Simulation summary

rev-vdW-DF2 predicts that Si(CH3)(N(C(CH3)(NCH(CH3)2))(CH(CH3)2)) adsorbed on Cu(111) has a shortest bond from adsorbate Si to surface Cu of 2.29 Å, a shortest bond from adsorbate N to surface Cu of 2.10 Å, a C-Si bond length within the adsorbate of 1.89 Å, a Si-N bond length within the adsorbate of 1.83 Å, a longest N-C bond length within the adsorbate of 1.49 Å and a longest C-C bond length within the adsorbate of 1.53 Å.